Crystal	Symmetry	System	Functional	Remark	Result
a Si dangling bond (backed by three Si) near the interface of HfO2 on Si(001)	-	0.7 Å into the Si from interface 2, the lower (001) face of Si against HfO2, total charge 0, reaction: Si-Cl + H2O → Si-OH + HCl	r²SCAN	one path at one site in one model; an end point may not be fully relaxed; the path dips below its end; not checked against measurements	E_FS relative to isolated neutral passivated site + H2O(g) -0.02 eV
near-interfacial oxygen vacancy in the GeO2/Ge(001) system	-	0.6 Å into the amorphous GeO2 from interface 1, total charge 0, reaction: among the atoms of Ge-Ge + NH3, a step that breaks N-H and forms Ge-H	RPBE	one path at one site in one model; a more direct path may be much lower; an end point may not be fully relaxed; the path dips below its start; not checked against measurements	E_TS − E_IS 0.42 eV
amorphous multicomponent oxide with In, Ga and Zn cations in a mole ratio of 1:4:1	-	In atom (bonded to 6 O at 2.07 to 2.48 Å), defect-free, quenched sample 4	r²SCAN	such values missed their lab check, which had only other elements; a learned potential made the glass	¹¹⁵In C_Q 181 MHz; quadrupolar asymmetry 0.88
HF/Si(100) at a coverage of 1.7 HF per nm² (starting from the clean p(2×2) buckled-dimer surface)	-	recoil ejection of SiF from the surface, kick along the outward normal to the group SiF as a whole, which has 3 Si-Si bonds to the surface and whose Si lies 1.50 Å below the highest atom, 1.18 nm² cell at 0 K, one trajectory after a recoil of 8.453 eV	r2SCAN molecular dynamics	-	maximum slab-atom displacement d_max as the SiF clears the surface 1.35 Å
alpha-Bi2Se3	-	substitutional Sb impurity at the Se site (Sb_Se), on the 6c site with 3 Bi neighbours at a mean 2.85 Å	DD-RSH-CAM	a further charge may be stable; a charge may not be stable; this method missed its lab check	highest stable charge state 5 e; lowest charge state that is stable -1 e
amorphous oxide of In and Zn in the atomic ratio 2:1	-	O atom (bonded to 3 In and 1 Zn; 2.79 Å from the defect) at an O vacancy (charge +2; the missing O was bonded to 2 In and 2 Zn; nearest metals Zn at 2.0 Å, In at 2.2 Å, Zn at 2.3 Å, In at 2.4 Å and In at 3.6 Å)	LAK on r2SCAN geometries	such values missed their lab check; a learned potential made the glass; includes a lasting rearrangement of the glass	oxygen-17 quadrupolar coupling C_Q 1.31 MHz
NiSi	Pnma	randomly placed Al atoms on Si sites, 12.0 per 100 lattice sites, or 24% of the Si sites	GGA-PBEsol	a cell changed shape, which a film might not allow	calculated density 5.98 g/cm3; relative volume difference from the pristine crystal with the same number of sites (uncertain by 0.5 percentage points or more) 1.6 %
bare Pt(111)	-	ordered monolayer of the carboxylic acid C8H8O2 (R-COOH → RCOO* + ½ H2, R = benzyl), 5 molecules per nm², 2 per cell	BEEF-vdW on rev-vdW-DF2 geometries	this kind of calculation missed its lab check; such changes were mostly too negative	overlayer-induced change in work function ΔW -1.77 eV
a-InGaZnO4 at a low density of 5.53 g/cm³	-	O atom (neighbours Ga at 1.83 Å (which has 4 O), Ga at 1.86 Å (4 O), In at 2.25 Å (6 O)), defect-free, quenched sample 5, 1 eV broadening, energy scale calibrated to ZnO's measured peak	r2SCAN with a full core hole	such values missed their lab check; a learned potential made the glass	O K-edge absorption threshold (taken at a cross-section of 0.25 Mb) 532.37 eV; O K-edge XAS centroid (528–548 eV) 538.71 eV; energy of the 1st of 4 peaks in the oxygen K-edge X-ray absorption spectrum 534.6 eV; energy of the 2nd of 4 peaks in the O K-edge XANES 538.9 eV; energy of the 3rd of 4 peaks in the O K-edge XAS spectrum 541.9 eV; oxygen K-edge absorption peak energy (4th of 4 peaks) 544.3 eV
antipolar orthorhombic (Pbca) HfO2 with Y on 3.12% of the cation sites and H on 1.56% of the anion sites	-	stress-free, one quasi-random Hf31YO63H cell	DFT-LDA	not checked against measurements	energy referenced to the polar Pca21 structure -16.2 meV per formula unit
β-phase Ga2O3(-201) with an amorphous Al2O3 overlayer	-	Al atom (bonded to 1 H at 1.69 Å and 3 O at 1.77 to 1.78 Å; bonded to the added H; 0.5 Å into the amorphous Al2O3 from the interface) at an O vacancy with added 2 H (charge +2; 0.6 Å into the amorphous Al2O3 from the interface) in a stack	HSE06 ΔSCF	atoms' shifts narrowly missed their lab check; one small model of the interface; the glass has partly ordered; atoms move off their sites; the frozen core made Al's shifts 12% off in test molecules	Al 2p binding energy shift with respect to the same atom without the defect 0.40 eV
SiO2 on Si0.75Ge0.25(110) strained to Si	-	Si dangling bond (backed by three Si, a centre of the Pb family) near the interface, 0.9 Å into the Si0.75Ge0.25 from interface 1, total charge 0, reaction: Si• + H2 → Si-H + H	HISS	one path at one site in one model; the same calculation in HSE06 missed its lab check	total-energy change from separated reactants to separated products 1.03 eV
monoclinic HfO2	P21/c, no. 14	Mg–Nb defect pair (Mg_Hf–Nb_Hf), charge -2, spin 1/2, about C1 symmetry, nucleus: Mg with 6 O at 2.05 to 2.28 Å, part of the defect, 3.78 Å from the atom with the most spin	HSE	the isotropic part lacks core polarization	smallest-magnitude principal value of the ²⁵Mg hyperfine tensor -0.86 MHz; intermediate-magnitude principal value of the ²⁵Mg hyperfine tensor -0.86 MHz; ²⁵Mg HFC principal component A_ii (largest in magnitude) -1.27 MHz
single Ag-for-Ti substitution 1.0 Å deep in the Si-terminated C49-TiSi2(021) slab	-	axes a < c < b, Ag relaxes off the site	r2SCAN+rVV10 on rescaled rev-vdW-DF2 geometries	the same calculation in rev-vdW-DF2 missed its lab check on pure metals; the real surface would probably be partly covered by its own adatoms	reaction energy ΔE for host + Ag(s) → Ag-substituted host + Ti(s) 2.78 eV; solute segregation energy (zero at the corresponding site 4.5 Å deep, negative where this site is more stable) -1.70 eV
argutite (GeO2)	-	Ca interstitial migration, path: the lowest for long-range travel along one line, charge +2	HSE	a rival form or path lies close; not checked against measurements	ΔP_min, lowest principal value of the transition-state elastic dipole tensor less the orientational average of the ground-state one (P > 0 for expansion) -21.7 eV; middle eigenvalue of ΔP = P_saddle − ⟨P_ground state⟩, with ⟨ ⟩ the average over orientations (positive for lattice expansion) 3.2 eV; largest principal value of the saddle-point elastic dipole tensor relative to the orientationally averaged ground-state dipole tensor (positive for lattice expansion) 14.3 eV
amorphous Ga2O3	-	O atom (bonded to 3 Ga; 3.66 Å from the defect) at an O vacancy holding one H (charge +1; as H on metal; the missing O was bonded to 3 Ga; nearest metals Ga at 1.9 Å, Ga at 2.2 Å, Ga at 2.2 Å, Ga at 3.2 Å and Ga at 3.4 Å)	LAK on r2SCAN geometries	such values missed their lab check; a learned potential made the glass	oxygen-17 quadrupolar coupling C_Q 5.61 MHz
bare (10-10) face of AlN	-	Hf atom (in C9H17HfN2; bonded to 2 N and 5 C, and to 2 N of the surface) of reacted HfCp(NMe2)3 (split into C9H17HfN2 (on Al and N) and C2H6N (on Al)), coverage 0.59 per nm²	r2SCAN ΔSCF on r2SCAN+rVV10 geometries	its lab check passed, but had no case like this; its calibration, in a metal, may not carry over; other products may be lower; less sure, as electrons probably drifted into a level that the hole pulls down; less sure for a transition metal in a compound	Hf 4f7/2 BE (vs. E_vac of the adsorbate-free surface, one-point calibration to experiment) 21.64 eV
interstitial N at the coincidence interface of Si-terminated CoSi2(111) with β-Si3N4(0001)	-	one solute atom per 0.49 nm², matched at 4:1 surface cells, rotated by 0°, Si3N4 strained by -1.2% and -1.2%	r²SCAN	not checked against measurements; an idealized interface, with no sites tried inside the Si3N4; depends on the coverage, as the cell is narrow; may not be fully relaxed; the fracture surfaces are metastable; holds only for this coverage, as the guest rebuilds the face; includes a transfer of charge that parted faces wouldn't have	free-surface segregation energy from its most stable form, which pushes one Co off its site into an interstice, in bulk CoSi2 (negative if bound) (solute on the Si3N4 fracture surface) -0.63 eV
gaseous SnH(OMe)	-	name: hydrido(methoxo)tin	binary-encounter-Bethe (BEB) theory on G0W0 levels//ωB97X-D3(BJ)	not checked against measurements	incident electron energy at maximum ionization cross section 66 eV
perovskite cell of 8 BaTiO3 units with co-substitution of 4 Ba by Bi and 4 Ti by Sc	-	one quasi-random cell, stress-free, space group Cc	r2SCAN+rVV10	not checked against measurements	normalised weight w_O at the valence band edge 0.80; normalised weight w_Bi at the valence band edge 0.19; relative contribution of Ti orbitals to the CB edge 0.82; relative contribution of O orbitals to the CB edge 0.10; relative contribution of Sc orbitals to the CB edge 0.07
MoOCl2 adsorbed on silicon-terminated Mo3Si(110) after deposition of 17.7 at./nm² of silicon	-	1.35 nm² cell	RPBE//rev-vdW-DF2	the same calculation in rev-vdW-DF2 missed its lab check on clean surfaces; an adsorbed state may be short-lived; the search may have missed a lower arrangement of the layer	change in adsorption energy relative to the clean surface (positive = weaker binding) 0.28 eV
Ti(N(CH3)2)2Cl2 adsorbed on Al-terminated Al3Ti(110) precovered with 8.6 Cl per nm²	-	1.4 nm² cell	r2SCAN+rVV10//rev-vdW-DF2	the same calculation in rev-vdW-DF2 missed its lab check on clean surfaces; the surface itself rearranges; may include a further rebuilding of the surface; the layer is metastable; it binds differently on the clean surface	change in adsorption energy relative to the clean surface (positive = weaker binding) 1.62 eV
Si3N4 (amorphous, surface NH2: 4.3 nm⁻², surface NH: 4.3 nm⁻²)	-	etch step (*N)SiF3 + HF(g) → *NH + SiF4(g) (HF breaking the last Si-N back bond, with a neighbouring group of the surface as the proton's relay; once the site has reacted with 2 HF), at the Si that starts bonded to F at 1.58, F at 1.58, F at 1.58 and N at 1.67 Å, whose 1.67 Å bond breaks, 1.16 nm² cell	transition-state theory on rev-vdW-DF2//r2SCAN+rVV10	r2SCAN+rVV10 missed its lab check on barriers; a higher saddle may lie on the way; its edge-sharing tetrahedra may be unusually reactive; one patch of a glass that a learned potential made; one site of one small amorphous model; the surface is metastable, as it has a lower form	log₁₀ of the barrier-crossing rate (s⁻¹ per free site) from the gas phase at 250 °C and 1 Torr -11.8; log₁₀ of the barrier-crossing rate (s⁻¹ per free site) from the gas phase at 600 °C and 1 Torr -6.0; log₁₀ k, k in s⁻¹, for crossing the barrier from an intermediate at 25 °C -25.8; log₁₀ k, k in s⁻¹, for crossing the barrier from an intermediate at 250 °C -9.1; log₁₀ k, k in s⁻¹, for crossing the barrier from an intermediate at 600 °C -0.2
the transition state of the gas-phase insertion GeCl4 + SiHCl → GeCl3SiHCl2	-	singlet path	ωB97X-D3(BJ)	-	imag. freq. (abs. value) 79 cm-1; Hirshfeld partial charge summed over the first reactant's atoms 0.04 e
Pd2 Si1	P-62m, no. 189	Zr solute, rich limits set by the pure elements or spontaneous vacancies, ignoring other compounds	r²SCAN	this method missed its lab check; this route is in doubt	Q (V_Pd mechanism, equilibrium, Pd-rich, from the most stable site) 4.15 eV; Q (V_Pd mechanism, equilibrium, Si-rich, from the most stable site) 1.80 eV
the reaction Ir(CH2CHCH2)2* + O* → Ir(CH2CHCH2)* + CH2CH(CH2)O* on Ir(100)	-	-	optB88-vdW//rev-vdW-DF2	this method puts whole depositions too far uphill	Δ_rE for separately adsorbed species 0.01 eV
bare amorphous Al2O3	-	surface Al atom (bonded to 5 O, and to O of the adsorbate; 0.9 Å below the adsorbate-free surface's top heavy atom) beside intact adsorbed acetylacetone (enol), coverage 0.90 per nm²	HSE06 ΔSCF on r2SCAN+rVV10 geometries	one small patch, and a learned potential made the glass; its calibration, in a metal, may not carry over; at best metastable, as a reacted form is lower	Al 2p3/2 BE (vs. E_vac of the adsorbate-free surface, one-point calibration to experiment) 80.20 eV
the gas-phase dissociative electron attachment e⁻ + Mg(NH2)(NHtBu) → Mg(NHtBu)⁻ + NH2	-	-	r2SCAN-D4//ωB97X-D3(BJ)	not checked against measurements	0 K thermochemical limit for the reaction 2.38 eV
amorphous oxide of In and Zn in the atomic ratio 1:5	-	Zn atom (bonded to 4 O; to 5 O without the defect; 3.75 Å from the defect) at an O vacancy with one H 4.0 Å away (charge -1; as H on metal; the missing O was bonded to 4 Zn; the metals nearest to the vacant site are In at 1.9 Å, Zn at 2.0 Å, Zn at 2.0 Å, Zn at 2.0 Å and In at 3.2 Å)	r²SCAN	not checked against measurements; a learned potential made the glass; it may ionize in a larger cell; metals trap two of the electrons, and in HSE06 such forms are almost never as stable as charge +1; without the cell's charged background, about 0.2 eV higher per unit of positive charge; with the core hole its sign may differ	initial-state ΔBE(Zn 1s) vs. the Zn mean in the defect-free film -0.09 eV; initial-state Zn 1s core-level shift (CLS) from the same atom's binding energy in the pristine structure 0.49 eV
sublimation Al3(CH2SiMe3)6H3(s) → Al3(CH2SiMe3)6H3(g) (CH2SiMe3 has SMILES C[Si](C)(C)[CH2-])	-	molecular crystal, space group P21/c, 4 formula units per primitive cell, an ordered model of a disordered crystal	rev-vdW-DF2	this method missed its lab check on differences between like compounds; this functional's sublimation energies depend on the pseudopotentials	E_sub (no ZPE or thermal corrections) 170.8 kJ mol⁻¹; enthalpy of sublimation at 298 K, estimated as the static sublimation energy minus 2RT 165.8 kJ mol⁻¹; E_coh (relative to isolated molecules at the in-crystal geometry) 185.3 kJ mol⁻¹; intramolecular energy change on going from the crystal conformation to the relaxed gas-phase conformation -14.5 kJ mol⁻¹
half-monolayer (2×1) phase of O in triply coordinated sites on Mo(110)	-	C atom (in C9H21O3Ti; bonded to H, O and 2 C; one of 3 alike) of reacted Ti(OiPr)4 (split into C9H21O3Ti (on Mo and O) and C3H7O (on Mo)), coverage 0.55 per nm²	r2SCAN ΔSCF on r2SCAN+rVV10 geometries	its lab check passed, but had no case like this; other products may be lower	C 1s binding energy (referenced to the Fermi level, calibrated to one measured line) 286.07 eV
the aqueous cleavage of the Sn-O bond of SnF3-OSi(OH)3 (a cluster model of a silicate of Sn) by H3PO4	-	3 further explicit waters, etchant at 1 mol/L, a path on which the metal first binds the new group	r2SCAN-D4/SMD//B3LYP-D4	this method missed its lab check; the change with temperature is unreliable; the metal has fewer neighbors than in many solids, so may react far more easily than its film; the metal may hold too few waters; ωB97M-V's barriers on metals are below measured ones; forms with a further bridge, which can be much lower, were left out	log10 of the reaction rate per bond in 1/s from the Eyring equation at 80 °C with 1 M etchant 4.1; log10 of the reaction rate per bond in 1/s from the Eyring equation at 160 °C with 1 M etchant 5.6